First-principles data

With PBEsol, we obtain for Ba2SrRuS6 (I4/m) (remark: doubtful: the cell is unstable against strain in DFT) an elastic constant C11 of 59.95 GPa, an elastic constant C12 of 97.73 GPa, an elastic constant C13 of 29.22 GPa, an elastic constant C33 of 123.9 GPa and an elastic constant C44 of 11.35 GPa.